First-principles data

crystal & case & method & remark & total carbon spin population [electrons] & total silicon spin population [electrons] \\
\hline
3C-SiC & native C interstitial, 3C, q = 0, S = 1, approx. D$_{2d}$ & PBEsol on HSE06 geometries & not a gapped ground state in this method & 1.44 & 0.56 \\